First-principles data

[rev-vdW-DF2] trigonal Pd₂PtIn₃ in P-3m1, #164: volume = 18 Å³ per atom
[PBEsol] tetragonal Mo₄GaGe in P4/mmm, #123: volume = 15 Å³ per atom
[r2SCAN] SnF3 in Fm-3m: volume = 21 Å³ per atom
[PET-OMat-S (machine-learned potential)] tetragonal LiK₂AgO₂ in I4/mmm, #139: volume = 20 Å³ per atom